DFT results

- triclinic C$_{24}$H$_{32}$N$_8$O$_6$S$_2$ (P$\bar{1}$): r2SCAN+rVV10 mean Bader charge on carbon atoms 0.19 e, mean Bader charge on hydrogen atoms 0.18 e, mean Bader charge on oxygen atoms -1.21 e, mean Bader charge on nitrogen atoms -1.16 e, mean Bader charge on sulfur atoms 3.17 e
- Li2PaUO6 (R-3): DFT-r2SCAN mean Bader charge on lithium atoms 0.90 e, mean Bader charge on protactinium atoms 3.00 e, mean Bader charge on uranium atoms 2.83 e, mean Bader charge on oxygen atoms -1.27 e